Simulation summary

According to ωB97M-V//ωB97X-D3(BJ), gaseous In(NH3) (name: ammineindium) (remark: not checked against measurements) has a vertical ionization energy of 4.89 eV, an adiabatic ionization energy of 4.92 eV, an adiabatic electron affinity (the anion is in loosely held pieces) of 0.12 eV and an anion vertical detachment energy (the anion is in loosely held pieces) of 0.40 eV.